According to DD-PBE0 on HSE06 geometries, gold replacing silicon (Au_Si) in beta-trisilicon tetranitride (charge -2, spin 1/2, about C1 symmetry, nucleus: N with 2 Si at 1.65 Å and 1 Au at 2.04 Å, 2.04 Å from the atom with the most spin) has a ¹⁴N isotropic hyperfine coupling constant of 16.2 MHz, a ¹⁴N anisotropic hyperfine constant b (A∥ = a + 2b) of 4.14 MHz, a ¹⁴N quadrupole coupling constant e²qQ/h of -2.11 MHz and a site spin magnetisation (Voronoi-cell integration) of 0.085 electrons.